{"formula": "Ga₂SeS", "sg": "R3m, no. 160", "case": "sheet, 2 monolayers", "xc": "r²SCAN+D3(BJ)", "remark": "doubtful", "electron affinity [eV]": 3.6}
{"formula": "AlRu₃Ta₄", "sg": "P4/mmm, no. 123", "case": "(110) facet, d_slab = 6.3 Å", "xc": "HSEsol", "remark": "doubtful: it includes the strain energy of another functional's geometry", "surface energy [J/m2]": 2.4}